{"compound": "metathesis reaction IrCl3 + AlH3 → IrHCl2 + AlH2Cl in the gas phase", "method": "CCSD(T)//ωB97X-D3(BJ)", "remark": "not checked against measurements; a large T1 diagnostic; strong spin-orbit coupling is left out", "enthalpy change from reactants to products at 298 K [kJ/mol]": -187.1}
{"compound": "gas-phase reaction Rh(hfac)(cod) + H2 → RhH(cod) + Hhfac", "system": "cod: 1,5-cyclooctadiene, hfac: hexafluoroacetylacetonato", "method": "r²SCAN-D4//PBE0-D3(BJ)", "remark": "not checked against measurements", "reaction enthalpy change, ΔH_rxn (298 K) [kJ/mol]": 210.7}
{"compound": "the gas-phase reaction SiMe2(NMe2)2 + H2O → SiMe2(NMe2)(OH) + HNMe2", "method": "CCSD(T)//PBE0-D3(BJ)", "remark": "not checked against measurements", "reaction enthalpy change, ΔH_rxn (298 K) [kJ/mol]": -42.0}
{"compound": "gas-phase reaction HfCp(NMe2)3 → HfCpH(NMe2)2 + MeN=CH2", "method": "ωB97M(2)//PBE0-D3(BJ)", "remark": "not checked against measurements", "reaction enthalpy change, ΔH_rxn (298 K) [kJ/mol]": 182.2}
{"compound": "gas-phase formation of MoOClF3 and HF from MoOF4 and HCl by protonolysis", "method": "PBE0-D3(BJ)//ωB97X-D3(BJ)", "remark": "the same calculation in ωB97M-V missed its lab check on transition metals' reaction enthalpies", "enthalpy change from reactants to products at 298 K [kJ/mol]": 14.3}
{"compound": "gas-phase reaction MoF6 + cyclo[NHSiH2NHSiH2] → Mo(NHSiH2NHSiH2F)F5", "system": "second reactant: a molecular model of a silazane ring of two Si; surface modeled: silicon nitride", "method": "PW6B95-D3(BJ)//ωB97X-D3(BJ)", "remark": "not checked against measurements; a structure keeps a stray imaginary mode", "enthalpy change from reactants to products at 298 K [kJ/mol]": -159.6}
{"compound": "gas-phase reaction vtms → Si(CH3)2(CHCH2) + CH3", "system": "vtms: vinyltrimethylsilane, SiC5H12", "method": "RPBE//PBE0-D3(BJ)", "molar enthalpy of reaction at 298 K [kJ/mol]": 326.1}
{"compound": "gas-phase reaction SiH3Br → SiH2Br + H", "method": "r²SCAN+rVV10//PBE0-D3(BJ)", "remark": "not checked against measurements", "molar enthalpy of reaction at 298 K [kJ/mol]": 360.7}